Task: estimate the hybrid DFT (HSE06) result for trigonal ordered ZnS0.5Te0.5 (P3m1) ((11-20) biaxial strain, ε = -1.2%).
Answer: strain normal to the (11-20) plane 0.975 %

Q: What does DFT (r2SCAN) give for 6H-SiC (P63mc) (+2% biaxial strain in the (11-20) plane)?
A: The strain normal to the (11-20) plane is -0.532 %.